DFT results

[GGA-PBEsol] amorphous HfO2 surface carrying 6.7 × 10¹⁴ OH/cm², band of the torsion of OH bonded to Hf (mixed with the antisymmetric Hf-O stretch of OH bonded to two Hf; the lower in wavenumber of 2 such; one mode per cell), 1.2 nm² per periodic cell (remark: not checked against measurements; one small patch, and a learned potential made the glass; less sure, as it couples to atoms that were held): infrared band strength per cell for out-of-plane polarisation = 37 km/mol